With GGA-PBEsol, we obtain for the (010) facet of Al₅Co₄Si (C2/m, #12) (5.9 Å film) a density of states within about 0.2 eV of the Fermi energy of 0.711 states/eV per atom.
With rev-vdW-DF2, we obtain for the (010) facet of Ca₂GeIn₂Sr (Cmcm, #63) (5.8 Å film) a density of states within about 0.2 eV of the Fermi energy of 0.592 states/eV per atom.
Calculations on the (10-10) surface of Sc3Ru3Ge2Si (P-62m) (12.0 Å film) with vdW-DF2 yield a density of states within about 0.2 eV of the Fermi energy of 0.534 states/eV per atom.
With LDA, we obtain for the (100) facet of TeZr₂ (C2/m, #12) (15.2 Å film) a density of states within about 0.2 eV of the Fermi energy of 0.968 states/eV per atom.
With PBEsol+D3(BJ), we obtain for ordered Ba₀.₅Sr₀.₅Au₂ (P6/mmm, #191) a density of states within about 0.2 eV of the Fermi energy of 0.330 states/eV per atom.
With N12, we obtain for the (001) facet of RuTa₆W₅ (Immm, #71) (6.8 Å film) a density of states within about 0.2 eV of the Fermi energy of 1.117 states/eV per atom.
Calculations on the (100) facet of Co₄Ni₃ (Immm, #71) (4.9 Å film) with r²SCAN yield a density of states within about 0.2 eV of the Fermi energy of 0.836 states/eV per atom, a spin polarization around the Fermi energy of -67.51 % and a largest local spin magnetic moment μ_spin of 2.095 μB.
Calculations on Nb5Mo4Al (P4/mmm) with r2SCAN+SOC yield a density of states within about 0.2 eV of the Fermi energy of 0.524 states/eV per atom.
Calculations on Nb₂Si (I4/mcm, #140) with r²SCAN yield a density of states within about 0.2 eV of the Fermi energy of 0.642 states/eV per atom.
Calculations on Ca₂Cu₂Ga (C2/c, #15) with r2SCAN+D3(BJ) yield a density of states within about 0.2 eV of the Fermi energy of 0.535 states/eV per atom.
With GGA-PBEsol, we obtain for the (001) facet of AsScY (P4/nmm, #129) (15.5 Å film) a density of states within about 0.2 eV of the Fermi energy of 0.897 states/eV per atom.
With r2SCAN+SOC, we obtain for HfZrAsP (P-3m1) a density of states within about 0.2 eV of the Fermi energy of 0.250 states/eV per atom.